{"compound": "low-density non-crystalline InGaZnO4 (mass density 4.75 g/cm³)", "system": "Zn atom (with a share of the trapped electrons; neighbours O at 1.96 and 1.97 Å; nearest metal Ga at 2.40 Å; 4.02 Å from the defect) at an O vacancy holding one H (charge -1; as H on metal; the missing O was bonded to 1 Ga and 3 Zn; nearest metals Ga at 1.7 Å, Zn at 1.8 Å, Zn at 2.1 Å, Ga at 3.7 Å and In at 3.7 Å)", "method": "HSE06 on r2SCAN geometries", "remark": "such values missed their lab check; a learned potential made the glass; it may ionize in a larger cell; metals trap two of the electrons, and in HSE06 such forms are almost never as stable as charge +1", "quadrupole coupling C_Q of ⁶⁷Zn [MHz]": 35.6, "field-gradient asymmetry η": 0.65}